Formula	Symmetry	Case	Theory	Remark	Result
gaseous Si2H5	-	name: disilanyl radical	ωB97X-D3(BJ)	-	vibrational zero-point energy 1.089 eV; minimum harmonic frequency ω_min 135 cm-1; highest harmonic frequency ω_max 2254 cm-1
polar orthorhombic Hf0.25Zr0.75O2 (space group 29) with cation-site Sr at 3.12% and compensating O vacancies on 1.56% of the O sublattice	-	σ = 0, single SQS configuration, Zr24Hf7SrO63	r²SCAN+rVV10	-	mean Born dynamical charge of Sr 2.65 e; mean Born dynamical charge of Zr 5.32 e; mean Born dynamical charge of Hf 5.28 e; mean Born dynamical charge of O -2.65 e
gaseous GeO(OH)2⁺	-	doublet, cation of: dihydroxooxogermanium	ωB97X-D3(BJ)	-	minimum center–ligand bond length r(Ge–O) 1.694 Å; center-to-ligand d_max(Ge–O) 1.742 Å; minimum O-Ge-O angle 116 °; maximum O-Ge-O angle 122 °
the gas-phase reaction Zn(nPr)2 → Zn(nPr) + nPr	-	-	r²SCAN-D4//PBE0-D3(BJ)	the same calculation in ωB97M-V missed its lab check	bond dissociation enthalpy, ΔH_298 257.7 kJ/mol
Cu2O(100) with a bridging OH density of 5.6 nm⁻², as a model of the native oxide on Cu	-	reaction O-H* + Ru(cymene)(chd) → O-Ru(chd)(cymene·H)* (Ru(cymene)(chd) = (1,3-cyclohexadiene)(p-cymene)ruthenium), 10 Pa gas pressure, 1.43 nm² cell	transition-state theory on HSE06-D3(BJ)//r²SCAN+rVV10	r2SCAN+rVV10 missed its lab check on sticking probabilities; a lower path may exist; crowded by its periodic images; the product can fall back, so it assumes a further step that takes 1 s; with estimated vibrations	log10 of the net rate per site in s⁻¹ at 150 °C, for this reaction in the absence of competing ones -22.5; log10 of the net rate per site in s⁻¹ at 250 °C, for this reaction in the absence of competing ones -19.9; log10 of the net rate per site in s⁻¹ at 350 °C, for this reaction in the absence of competing ones -19.3; log10 of the net rate per site in s⁻¹ at 450 °C, for this reaction in the absence of competing ones -18.9
gas-phase dissociative ionization e⁻ + C6H5Cl → C6H4Cl (SMILES Clc1[c]cccc1) + H⁺ + 2 e⁻	-	parent molecule: chlorobenzene	B2GP-PLYP-D3(BJ)//ωB97X-D3(BJ)	this method's mean absolute error is over its lab check's limit	reaction threshold energy from thermochemistry at 0 K 18.44 eV
freestanding (100)-oriented film of rocksalt MgO (Fm-3m, 7 cation layers thick)	-	3×3 cell, bare, doped with 1 Ca for Mg per 79 Å² cell, dopants in the second cation layer	r²SCAN+rVV10	not checked against measurements	solution energy (taking up rock-salt CaO and giving off rock-salt MgO) 1.071 eV per Ca; doping-induced change in the vacuum level difference (dopant-side surface minus opposite surface) 0.03 eV
Au(001)/P4mm-KNbO3(001)/Au(001) junction in short circuit	-	17 cation planes thick, ending in KO, fcc Au strained to fit the film, abrupt single-domain model	HSE06 band edges on the r²SCAN+rVV10 line-up	this method missed its lab check; a band edge is near the Fermi level in r2SCAN+rVV10, so carriers may spill into the film	Φn (P pointing away from the interface) 2.08 eV; Schottky barrier for electrons ΦBn (P toward the contact) 1.65 eV; φBp at the interface where P points from the electrode into the film 0.83 eV; depth of the valence-band maximum below the electrode Fermi level (P toward the interface) 1.26 eV
gas-phase reaction TiCl3(OSiH3) → TiCl2(OSiH3) + Cl	-	-	PBE0-D3(BJ)	-	Ti-L bond length in the reactant (L = leaving ligand, bound through Cl) 2.181 Å; sum of Wiberg-Mayer bond orders to the leaving ligand 1.02; relaxed stretching force constant of the bond being broken 254 N/m; total Bader charge of the departing ligand in the reactant complex -0.55 e; non-ZPE-corrected dissociation energy to fragments in their unrelaxed geometries 422 kJ/mol
Zn in place of one Si atom in the top plane of the Si-terminated MnP-type RhSi(011) surface	-	c > a > b cell setting	rev-vdW-DF2	this method missed its lab check on pure metals	E_f(Zn_Si) with respect to solid Zn and Si 0.75 eV; energy of the impurity at this site relative to the same kind of site 4.2 Å deep (negative means more stable here) -0.75 eV
Si adatom on Si-terminated fluorite NiSi2(111)	-	most stable bulk-truncated termination	PBEsol + transition-state theory with r²SCAN vibrations	the same calculation in r2SCAN missed its lab check on pure metals' adatoms; this ideal face wouldn't be stable in equilibrium	log₁₀(Dd / cm² s⁻¹) at 300 °C -10.8
gas-phase dissociative electron attachment e⁻ + BMe2(iPr) → BMe2⁻ + iPr	-	-	PBE0-D3(BJ)//ωB97X-D3(BJ)	not checked against measurements	reaction threshold energy from thermochemistry at 0 K 3.99 eV
gaseous Ga(allyl)Me2⁻	-	doublet, anion of: (allyl)dimethylgallium	ωB97X-D3(BJ)	-	vibrational zero-point energy 3.793 eV
clean Si(001)-2×1 with +3.0% in-plane biaxial strain	-	reaction GeH4(g) → GeH3* + H* (dissociative adsorption) at the two atoms of one dimer (bare Si and bare Si), 2.51 nm² simulation cell	RPBE//r²SCAN+rVV10	not checked against measurements	ΔE_ads before reaction (negative if bound) 0.07 eV; reaction energy ΔE, separated reactants → product -1.85 eV
zinc blende GaN with Zn on 16.7% of the cation sites and Nb on 8.33% of the cation sites	-	stress-free, one quasi-random Ga36Zn8Nb4N48 cell	r²SCAN+rVV10	not checked against measurements	energy above the wurtzite phase 61.1 meV per formula unit
monoclinic HfO2	P21/c	interstitial Hf, in its lowest form at each charge	HSEsol	a doubtful state; not checked against measurements	E(+4/+3) - E_VBM 3.21 eV; ∂(ε(+4/+3) − E_VBM)/∂P -6 meV/GPa; d[EC − ε(+4/+3)]/dP 17 meV/GPa
self-trapped holes (a peroxide at charge +2) in amorphous In-Ga-Zn oxide (In:Ga:Zn = 4:1:1)	-	on atoms within a few Å of an O site at the top of the valence band, originally bonded to Zn at 1.91 Å, Zn at 1.91 Å, In at 2.12 Å	HSE06 (relaxed in HSE06)	a learned potential made the glass; not checked against measurements, and a related check on crystals missed; one site in one model	effective two-electron correlation energy (U_eff) -0.54 eV
amorphous In-Ga-Zn oxide (In:Ga:Zn = 2:1:3)	-	Zn atom (bonded to 4 O; to 5 O without the defect; 2.48 Å from the defect) at an O vacancy (charge +2; the missing O was bonded to 2 In and 2 Zn; nearest metals Zn at 2.5 Å, Zn at 2.5 Å, In at 2.5 Å, In at 3.0 Å and Zn at 3.1 Å)	HSE06 on r²SCAN geometries	such values missed their lab check; a learned potential made the glass	zinc-67 quadrupolar coupling C_Q 27.5 MHz
amorphous Si3N4 with 4.3 NH2 and 4.3 NH per nm²	-	reaction CHO2* + H* → H2 + CO2* at a full inhibitor layer of HCOOH (bound by HCOOH + NH2* → CHO2* + NH3; 4.3 per nm²), 1.16 nm² cell	r²SCAN+rVV10	this method missed its lab check on layers' densities and losses; its edge-sharing tetrahedra may be unusually reactive; one patch of a glass that a learned potential made; the slab has a lower form	activation energy 3.67 eV; energy change of reaction, with the gaseous product released from the surface 2.01 eV
S at the (10-11)[1-210] symmetric tilt grain boundary in hcp Ru	-	one solute atom per 0.66 nm²	r2SCAN	this method missed its lab check	segregation energy at the preferred site with respect to the substitutional position in bulk Ru (negative = exothermic) -1.06 eV
antimony-doped wurtzite AlN (33.3% of cation sites)	-	σ = 0, monodomain, single SQS configuration, Al32Sb16N48	PBEsol	not checked against measurements; the gap is narrow, which makes responses unsure	piezoelectric coefficient e31 0.27 C/m2; piezoelectric coefficient e15 0.07 C/m2; e31,f -0.11 C/m2
CHCHCHCHCH on Ni(111)	-	-	rev-vdW-DF2	-	closest C(ads)–Ni(surf) contact 1.90 Å; longest C-C bond length in the adsorbate 1.46 Å
amorphous In2O3	-	O atom (bonded to 4 In; 3.53 Å from the defect) at interstitial H (charge -1; as H on metal; nearest metals In at 1.8 Å, In at 2.2 Å, In at 2.8 Å, In at 3.4 Å and In at 3.5 Å)	LAK on r²SCAN geometries	such values missed their lab check; a learned potential made the glass; usually not the lowest form at this charge	C_Q(¹⁷O) 2.53 MHz
an isolated pair of neutral Ga and Ge atoms	-	lowest electronic state found, spin-unrestricted	scalar-relativistic r²SCAN	-	spin-squared expectation value ⟨S²⟩ at 0.25 Å 0.75; spin-squared expectation value ⟨S²⟩ at 0.3 Å 0.75; spin-squared expectation value ⟨S²⟩ at 0.35 Å 0.75; spin-squared expectation value ⟨S²⟩ at 0.4 Å 0.75; spin-squared expectation value ⟨S²⟩ at 0.45 Å 8.75; spin-squared expectation value ⟨S²⟩ at 0.5 Å 0.76
surface-bound CH4 on silicon-terminated NbSi2(10-12)	-	-	optB88-vdW//rev-vdW-DF2	the same calculation in rev-vdW-DF2 missed its lab check	adsorption energy (negative values indicate binding) -0.18 eV
isolated Fe⁰–Ba⁰ atom pair	-	lowest electronic state found, relative to the separated-atom limit	scalar-relativistic PBE0	not checked against measurements	interatomic potential at 0.7 Å 668.4 eV; interatomic potential at 0.8 Å 402.7 eV; interatomic potential at 0.9 Å 241.1 eV; interatomic potential at 1 Å 145.6 eV; interatomic potential at 1.1 Å 89.48 eV; interatomic potential at 1.2 Å 55.57 eV
GeSi3	P-4m2	Ir on Si's site, an ordered alloy, on the 1c site with 4 Si neighbours at a mean 2.36 Å	DD-RSH-CAM	spin-orbit coupling matters here, and is left out; less sure for a partly filled d or f shell; a charge may not be stable; this method missed its lab check	E(+1/0) - E_VBM 0.46 eV; E_CBM - E(+1/0) 0.43 eV; E(0/-1) - E_VBM 0.69 eV; E_CBM - E(0/-1) 0.21 eV
wz-AlN:B,Lu with 8.33% B and 8.33% Lu as percentages of all cation sites	-	σ = 0, monodomain, single SQS configuration, Al40B4Lu4N48	r2SCAN	the same calculation in r2SCAN+rVV10 missed its lab check	piezoelectric strain constant d33 6.3 pm/V; piezoelectric strain constant d31 -2.5 pm/V; piezoelectric strain constant d15 -2.2 pm/V; thin-film piezoelectric coefficient d33,f along c, substrate-clamped 4.54 pm/V
gas-phase reaction Rh(C5Me5)(CO)2 + H2 → RhH(CO)2 + C5Me5H	-	-	transition-state theory on ωB97M(2)//PBE0-D3(BJ)	not checked against measurements; the saddle lies below the separated products; oxidative addition wasn't searched	log10(k′/s⁻¹), with k′ the pseudo-first-order rate constant at 100 Pa co-reactant and 200 °C -15.6; log10(k′/s⁻¹), with k′ the pseudo-first-order rate constant at 100 Pa co-reactant and 300 °C -12.2; log10(k′/s⁻¹), with k′ the pseudo-first-order rate constant at 100 Pa co-reactant and 400 °C -9.9
gaseous GeF4(SMe2)⁻	-	doublet, in loosely held pieces, anion of: (dimethyl sulfide)tetrafluorogermanium	ωB97X-D3(BJ)	-	vibrational zero-point energy 2.314 eV
RuF5 adsorbed on Ru/Si-terminated CsCl-type RuSi(110)	-	-	detailed balance with unit sticking on optB88-vdW//rev-vdW-DF2	the same calculation in rev-vdW-DF2 missed its lab check on binding energies; some starts fell apart, so it may be short-lived	log10 k_des(200 °C) in s⁻¹ -33.1; log10 k_des(300 °C) in s⁻¹ -24.5; log10 k_des(400 °C) in s⁻¹ -18.6
hydrogenated amorphous silicon nitride (SiN:H) with 20% H (modelled as Si44N62H26)	-	reaction Si-H + NH3 → Si-NH2 + H2 of one molecule with one Si-H bond, at one 1.48 Å bond picked as typical, with the attacked Si bonded to H at 1.48, N at 1.71, N at 1.75 and N at 1.75 Å, and the leaving H to 1 Si, at the transition state	r²SCAN+rVV10	the glass is a bond-switching model; the highest of 2 saddles	Si(attacked)–H(leaving) distance 1.97 Å; internuclear distance r between the attacked silicon and the nitrogen of the attacking molecule 1.80 Å; separation of the migrating hydrogen from the molecule-derived nitrogen 1.04 Å; internuclear distance r between the leaving and transferred H atoms 2.07 Å